Computed values

| compound | theory | remark | result |
|---|---|---|---|
| hexagonal LaSeF(0001)/rhombohedral RbSmS2(0001) stack | r2SCAN+rVV10 | - | work of separation W_sep 1.15 J/m^2; minimum atom–atom distance between film and substrate 2.57 Å; interface dipole Δ 3.13 eV |
| Im-3m Ta(100) on Pm-3m FeNi3(100) | r2SCAN+rVV10 | - | work of separation W_sep 4.90 J/m^2; minimum atom–atom distance between film and substrate 2.37 Å; work function difference (Ta minus FeNi3) -0.33 eV |
| kesterite Cu2ZnSnS4(100)/orthorhombic perovskite NaMgF3(010) stack | r2SCAN+rVV10 | - | work of separation W_sep 0.30 J/m^2; minimum atom–atom distance between film and substrate 2.70 Å; interface dipole Δ -0.08 eV |
| marcasite-type CuSe2(010)/triclinic In4Sn3O12(001) stack | r2SCAN+rVV10 | this method failed a lab check: work of separation | work of separation W_sep 0.78 J/m^2 |
| tetragonal CaO2(001)/antifluorite Mg2Si(111) stack | r2SCAN+rVV10 | - | work of separation W_sep 5.34 J/m^2; minimum atom–atom distance between film and substrate 1.67 Å; interface dipole Δ -0.53 eV |
| P63/mmc C(0001) on Pm-3m MgAu(110) | r2SCAN+rVV10 | - | work of separation W_sep 0.38 J/m^2; minimum atom–atom distance between film and substrate 3.37 Å; work function difference (C minus MgAu) 0.14 eV |
| F-43m AlP(110) on I-42d CuAlSe2(110) | r2SCAN+rVV10 | - | ideal work of separation 1.71 J/m^2; d_min across the interface 2.22 Å; interface dipole Δ 0.00 eV |
| cubic MgSe(100)/tetragonal LiOH(001) stack | r2SCAN+rVV10 | - | work of separation W_sep 0.33 J/m^2; minimum atom–atom distance between film and substrate 2.04 Å; interface dipole Δ 2.14 eV |
| α2-Ti3Al(10-10)/cubic ZrN(100) stack | r2SCAN+rVV10 | - | work of separation W_sep 2.63 J/m^2; minimum atom–atom distance between film and substrate 2.10 Å; work function difference (Ti3Al minus ZrN) 2.03 eV |
| orthorhombic NiSi(001)/hexagonal Ti2GaC(0001) stack | r2SCAN+rVV10 | - | work of separation W_sep 4.35 J/m^2; minimum atom–atom distance between film and substrate 2.38 Å; work function difference (NiSi minus Ti2GaC) -0.14 eV |
| zircon-type ZrSiO4(100)/tetragonal NbO2(100) stack | r2SCAN+rVV10 | - | work of separation W_sep 1.12 J/m^2; minimum atom–atom distance between film and substrate 2.09 Å; interface dipole Δ 0.47 eV |
| trigonal HfS2(0001)/monoclinic SrAl4O7(100) stack | r2SCAN+rVV10 | - | work of separation W_sep 0.30 J/m^2; minimum atom–atom distance between film and substrate 2.81 Å; interface dipole Δ 0.15 eV |
| P63/mmc Ti2InN(0001) on C2/m NbSb2(10-1) | r2SCAN+rVV10 | - | work of separation W_sep 2.72 J/m^2; minimum atom–atom distance between film and substrate 2.55 Å; work function difference (Ti2InN minus NbSb2) 0.07 eV |
| I41/amd YSi2(103) on R-3m SrCN2(01-12) | r2SCAN+rVV10 | this method failed a lab check: work of separation | work of separation W_sep 0.57 J/m^2 |
| double-layer InSb2S4Cl | r2SCAN+rVV10 | - | ideal work of separation 0.402 J/m^2; tangential stiffness 17.9 GPa/nm; z_min(upper-layer nuclei) − z_max(lower-layer nuclei) 1.751 Å |
| hexagonal V2AlC(0001)/rhombohedral InGaZnO4(11-20) stack | r2SCAN+rVV10 | this method failed a lab check: work of separation | work of separation W_sep 3.34 J/m^2 |